Computed values

cubic perovskite SrTiO₃, interstitial potassium atom (Kᵢ) by HSE06 + a hydrogenic model with r2SCAN's band mass (remark: a lower state may be missing; the host's gap is unsure; this method missed its lab check) -> (0/+1) CTL above the VBM 3.33 eV, (0/+1) CTL below the CBM 0.00 eV
3-atom Fe cluster on the β-Si₃N₄(10-10) surface with NH₂ and NH groups at 4.5 and 4.5 per nm², respectively, non-reacted adsorption configuration by DFT-PBEsol (remark: the same calculation in r2SCAN+rVV10 missed its lab check; may include a change of the surface itself; an atom lies within the surface; rests on an intact structure that is metastable against reacting with the surface; the flat form isn't level) -> E(heaped or upright) − E(flat-lying) 0.21 eV
amorphous-phase In₂O₃, In atom (bonded to 6 O; 3.88 Å from the defect) at an O vacancy holding one H (charge +1; as H on metal; the missing O was bonded to 4 In; nearest metals In at 2.0 Å, In at 2.1 Å, In at 2.2 Å, In at 2.9 Å and In at 3.5 Å) by DFT-r2SCAN (remark: not checked against measurements; a learned potential made the glass; without the cell's charged background, about 0.2 eV higher per unit of positive charge; with the core hole its sign may differ) -> In 1s BE shift (initial state only) vs. mean In BE of the defect-free film 0.40 eV, In 1s binding energy shift without final-state effects, relative to the same atom in the absence of the defect -0.03 eV
(2×1)-reconstructed silicon (100) surface with one bromine atom bonded to each dimer atom, one impact of a neutral 25 eV Br atom, incident at 0° to the surface normal, trajectory 0.93 Å from Br (height 2.1 Å above the top) and 0.70 Å from a top-level Si, 0 K slab, depth zero at the host's highest atom and increasing inward by r2SCAN molecular dynamics (remark: one trajectory, not a mean) -> projectile kinetic energy E_k at time 1.2 fs 25.22 eV, projectile kinetic energy E_k at time 9.2 fs 25.26 eV, projectile kinetic energy E_k at time 17.3 fs 25.25 eV, projectile kinetic energy E_k at time 25.4 fs 24.14 eV, projectile kinetic energy E_k at time 34.1 fs 16.60 eV, projectile kinetic energy E_k at time 37 fs 12.78 eV
β-phase Ga₂O₃(010) surface after hydroxylation, with areal densities of 5.8 nm⁻² for terminal OH and 5.8 nm⁻² for bridging OH, reaction OH* + phenol → OPh* + H2O (surface group's replacement), 1.37 nm² slab cell by HSE06-D3(BJ)//r2SCAN+rVV10 (remark: not checked against measurements) -> adsorption energy of the reactant before it reacts (negative values mean binding) -1.03 eV, net reaction energy including product desorption, from separated reactants to separated products -0.27 eV, reaction energy at the most stable site found, from separated reactants to separated products -0.43 eV, reaction energy ΔE, separated reactants → adsorbed products (before desorption) -0.65 eV, E_des of the gaseous product 0.38 eV
NF₃ adsorbed on an amorphous HfO₂ surface carrying 6.7 F per nm², undissociated, 0.84 molecules/nm² by r2SCAN+rVV10 (remark: one small patch, and a learned potential made the glass; the surface is metastable, as it has a lower form; at best metastable, as a reacted form is lower in r2SCAN+rVV10) -> distortion energy of the surface on adsorption 0.02 eV, deformation energy of the adsorbate 0.02 eV, interaction energy of the deformed adsorbate and surface -0.57 eV, change in nonlocal dispersion energy on adsorption -0.24 eV, ΔE_ZPE on adsorption 0.04 eV, highest harmonic vibrational frequency of the adsorbate 1074 cm-1
aqueous cleavage of the Si-O bond of Si(CH3)2-O in the ring Si(CH3)2O(SiH2O)3 (a cluster model of a low-k organosilicate) by HF with H3O⁺, adduct-free direct pathway, 1 M etchant as a preformed complex, 3 added explicit waters by ωB97M-V/SMD//B3LYP-D4 (remark: this method missed its lab check) -> gas-phase electronic contribution to the activation free energy at 25 °C 17.6 kJ/mol, continuum solvation contribution to the Gibbs energy of activation at 25 °C 5.4 kJ/mol, ZPE contribution to ΔG‡ at 25 °C 7.4 kJ/mol, finite-temperature enthalpy correction to the Gibbs free energy barrier (without ZPVE) at 25 °C 0.3 kJ/mol, entropic barrier −TΔS‡ at 25 °C 56.9 kJ/mol
InAlP₂ in the P-4m2 structure with 12.5% Si occupancy of the In sublattice (1.4×10²¹ cm⁻³), ordered alloy, periodically repeated neutral dopants, lattice constants fixed at the undoped r2SCAN values, no SOC by LAK on r2SCAN geometries (remark: the same calculation in HSE06 missed its lab check) -> Drude effective mass in the c direction of the dopant-free host with the same number of electrons in rigid bands 0.409 mₑ, in-plane (⊥ c) electron optical mass for the rigid-band host at equal carrier concentration 0.542 mₑ
bixbyite Sc₂O₃, nitrogen-on-oxygen substitution (N_O), spin-polarized, total moment 0 μB at charge state +1 and 1 μB at charge state 0 by DD-r2SCAN + one-dimensional multiphonon theory with HSE06 coupling (remark: a lower electronic state was found; the carrier changes its orbital on the way; one vibration describes it poorly; near or past the s-wave limit, so it only shows fast capture; such values missed their lab check badly, and real capture can be far faster) -> direct nonradiative multiphonon hole capture cross section at T = 300 K, initial charge state 0 3.2e-14 cm²
Al(100) without adsorbates, one impact of a neutral 25 eV Ar atom, normal incidence, impact parameters 1.06 and 1.96 Å to two top-layer Al atoms, slab at 0 K, depth measured from the topmost host atom, positive inward by r2SCAN molecular dynamics (remark: one trajectory, not a mean) -> instantaneous slab kinetic energy (t = 326.5 fs) 3.73 eV
w-AlN, yttrium–yttrium defect pair (Y_Al–Y_Al), charge -1, spin 1/2, about Cs symmetry, nucleus: Al with 4 N at 1.87 to 1.90 Å, 5.33 Å from the atom with the most spin by r2SCAN on HSE06 geometries -> ²⁷Al C_Q 2.34 MHz, Voronoi spin population of the atom 0.010 electrons
gallium zinc oxide (amorphous, 1 Ga per 5 Zn), O atom (neighbours Ga at 1.82 Å (which has 3 O), Zn at 1.92 Å (4 O), Zn at 1.96 Å (4 O); 3.21 Å from the defect) at an O vacancy holding one H (charge 0; as H on metal; the missing O was bonded to 1 Ga and 2 Zn; nearest metals Zn at 1.6 Å, Ga at 1.9 Å, Zn at 1.9 Å, Zn at 3.1 Å and Zn at 3.5 Å) by LAK on r2SCAN geometries (remark: a learned potential made the glass; it may ionize in a larger cell; this form is never the stable one in HSE06) -> integrated s spin density within the atom's PAW sphere 0.006 electrons, α minus β p-electron population in the atom's PAW sphere 0.065 electrons